Computed values

| Crystal | Symmetry | Functional | Result |
|---|---|---|---|
| ordered In0.5Al0.125Ga0.375As0.5Sb0.5 | R3m | PET-MAD-S 1.6 (machine-learned potential) | G_VRH 27.22 GPa; VRH Young's modulus 69.46 GPa; c11 93.31 GPa; c12 34.02 GPa; c13 27.24 GPa; c33 101.5 GPa |
| NaBiO3 | R-3c | SevenNet-l3i5+D3(BJ) (machine-learned potential) | G_VRH 38.99 GPa; VRH Young's modulus 103.9 GPa; c11 190.8 GPa; c12 86.50 GPa; c13 64.74 GPa; c33 134.6 GPa |
| corundum-type In2S3 | - | MACE-MPA-0 (machine-learned potential) | G_VRH 22.40 GPa; VRH Young's modulus 61.28 GPa; c11 118.7 GPa; c12 72.35 GPa; c13 51.80 GPa; c33 109.6 GPa |
| Cd2SnS3 | P21/m | PET-MAD-S 1.6 (machine-learned potential) | G_VRH 29.09 GPa; VRH Young's modulus 76.20 GPa; frequency of the highest optical mode at Γ in the computed cell 256.8 cm^-1; ν (Hill average) 0.310; longitudinal wave velocity of the polycrystalline aggregate 4.329 km s⁻¹; polycrystalline shear wave velocity 2.272 km s⁻¹ |
| ordered KAl0.5In0.5Te2 | I-42m | PET-OMAD-S (machine-learned potential) | G_VRH 12.32 GPa; VRH Young's modulus 30.41 GPa; frequency of the highest optical mode at Γ in the computed cell 293.2 cm^-1; ΔE_mix vs. I4/mcm KInTe2 and I4/mcm KAlTe2 2.908 meV atom⁻¹; ν (Hill average) 0.235; longitudinal wave velocity of the polycrystalline aggregate 2.747 km s⁻¹ |
| ordered GeS0.25Se0.75 | Pm | DFT (LDA) | G_VRH 26.99 GPa; VRH Young's modulus 67.10 GPa; ν (Hill average) 0.243 |
| Ni2Cu3 | Immm | EAM (force field) | G_VRH 61.03 GPa; VRH Young's modulus 161.7 GPa |
| ordered In0.5Al0.25Ga0.25P0.75As0.25 | Cm | PBE+D3(BJ)-ATM | G_VRH 37.03 GPa; VRH Young's modulus 94.68 GPa; ΔE_mix vs. Cmm2 In2Ga2P3As and Cmm2 In2Al2P3As 0.908 meV atom⁻¹; ν (Hill average) 0.278; Vickers hardness (empirical model) 5.592 GPa; longitudinal wave velocity of the polycrystalline aggregate 5.250 km s⁻¹ |